Calculated properties

[GGA-PBEsol] NaLi2GaI4 (space group I4/mmm): volume per atom = 30 Å³ per atom
[r²SCAN] RbReCl6 (space group R-3), fixed CsReCl6 cell: calculated VBM–CBM gap = 0.0 eV
[GGA-PBEsol] Y6Hg2AlIn3 (space group I4mm): electronic density of states near the Fermi level (within about 0.4 eV) = 0.677 states/eV per atom, shear modulus (VRH average) = 29.09 GPa, Young's modulus (Voigt–Reuss–Hill average) = 76.45 GPa, C11 = 123.5 GPa, C12 = 19.50 GPa, C13 = 62.17 GPa
[HSE] Hf2FeCu (space group Fm-3m): C44 = 34.06 GPa, largest local magnetic moment (spin contribution) = 2.103 Bohr magnetons, VRH Poisson's ratio = 0.362, aggregate compressional wave velocity VP = 3.819 km/s, speed of sound (shear waves, polycrystal) = 1.776 km/s, θD from elastic constants = 232.6 K